Simulation summary

pristine β-Ga2O3(010), C atom (in C4H10Al; bonded to 2 H, C and Al) of reacted AlEt3 (split into C4H10Al (on Ga and O) and C2H5 (on Ga)), coverage 0.73 × 10¹⁴ cm⁻²
functional: r2SCAN ΔSCF on r2SCAN+rVV10 geometries
remark: its lab check passed, but had no case like this; the surface is metastable, as it has a lower form; other products may be lower
C 1s binding energy (referenced to the vacuum level of the adsorbate-free surface, calibrated to one measured line): 289.43 eV

amorphous Al2O3 bearing 7.2 OH groups per square nanometer, C atom (in a molecule with no bond to the surface; bonded to 2 H, N and C; one of 2 alike) of intact adsorbed SiMe3(NEt2), coverage 0.90 × 10¹⁴ cm⁻²
functional: r2SCAN ΔSCF on r2SCAN+rVV10 geometries
remark: its lab check passed, but had no case like this; one small patch, and a learned potential made the glass; the surface is metastable, as it has a lower form
C 1s binding energy (referenced to the vacuum level of the adsorbate-free surface, calibrated to one measured line): 290.73 eV

(101) surface of α-cristobalite SiO2 with a single-silanol density of 4.9 nm⁻², C atom (in C5H12CuNO; bonded to 3 H and N; 2.8 Å above the adsorbate-free surface's top heavy atom) of the adsorbed product of the step O-H* + Cu(dmap)2 → O-Cu(dmap)* + Hdmap (dmap = 1-dimethylamino-2-propoxo), coverage 0.61 × 10¹⁴ cm⁻²
functional: HSE06 ΔSCF on r2SCAN+rVV10 geometries
remark: its lab check passed, but had no case like this; the product may have lower forms
C 1s binding energy (referenced to the vacuum level of the adsorbate-free surface, calibrated to one measured line): 292.29 eV

pristine β-Si3N4(0001), C atom (in C2H5Ga; bonded to 2 H, C and Ga) of reacted GaEt3 (split into C2H5Ga (on N) and 2 × C2H5 (on Si)), coverage 0.67 × 10¹⁴ cm⁻²
functional: PBEsol ΔSCF on r2SCAN+rVV10 geometries
remark: its lab check passed, but had no case like this; the surface is metastable, as it has a lower form; other products may be lower
C 1s binding energy (referenced to the vacuum level of the adsorbate-free surface, calibrated to one measured line): 289.67 eV